Simulation summary

* pristine TiN(100), reaction Mo(PhEt)2 → C16H19Mo* + H* (by C-H scission, on the surface's metal atoms; Mo(PhEt)2 = bis(ethylbenzene)molybdenum) at a full inhibitor layer of 3-hexyne (bound by hexyne → C6H9* + ½ H2; 2.8 per nm²), less one molecule per cell,, 1.78 nm² surface unit cell: r²SCAN+rVV10 (remark: an unconfirmed saddle) Bader charge of the reacting C atom at the transition state -0.28 e, Bader charge of the reacting H atom at the transition state -0.12 e
* H-covered 4H-SiC(000-1), reaction NH3(g) + H* → NH2* + H2(g) (exchange with a surface group; the two bonds swap partners) at a surface C atom, 0.98 nm² cell: r²SCAN+rVV10 Bader charge of the reacting C atom at the transition state -2.29 e, Bader charge of the reacting N atom at the transition state -0.71 e